Calculations on LiNb14O15 in Pmmm, no. 47 with r²SCAN yield a B_0 of 235 GPa.

Calculations on HfZrC2 in Fd-3m, no. 227 with r²SCAN yield a B_0 of 238 GPa.

With r²SCAN, we obtain for SnSi2O5 in P21/c, no. 14 a B_0 of 21 GPa.

Calculations on Ba2Ca2Cu2Ga2O6SeS in Pmma, no. 51 with r²SCAN yield a B_0 of 100 GPa.

With r²SCAN, we obtain for TiNiSi-type LaPtSn in Pnma a B_0 of 99 GPa.

With r²SCAN+rVV10, we obtain for ZrBi in P63/mmc, no. 194 a B_0 of 87 GPa.

Calculations on Fe8TiO14 in R3, no. 146 with r²SCAN+U yield a B_0 of 200 GPa.

Calculations on LaYGe2 in Pmn21 with GGA-PBEsol yield a B_0 of 79 GPa.

With r²SCAN, we obtain for BaTi15C12O6 in P-31m, no. 162 a B_0 of 174 GPa.

With r²SCAN+D4, we obtain for V2O5 in Pnma, no. 62 a B_0 of 48 GPa. As measured, V2O5 (Pmmn) has a bulk modulus of 50 GPa.

Calculations on SrZn12 in I4/mmm with r²SCAN yield a B_0 of 75 GPa.

With r²SCAN+rVV10, we obtain for Ti2SbTe2 in P63/mmc, no. 194 a B_0 of 42 GPa.